DFT results

P4/nmm SnO(001) on R-3 La4Ti3O12(10-14) | r2SCAN+rVV10 with HSE06 band edges | valence band lineup (film measured from the substrate): 3.51 eV | conduction band lineup (film measured from the substrate): -0.75 eV
ZrRu(100) (Pm-3m) contact to Rh2O3(100) (Pbcn) | r2SCAN+rVV10 with HSE06 band edges (remark: this method failed a lab check: a barrier's change between two metals on one substrate) | Schottky barrier Φn: 0.79 eV | Schottky barrier Φp: 1.77 eV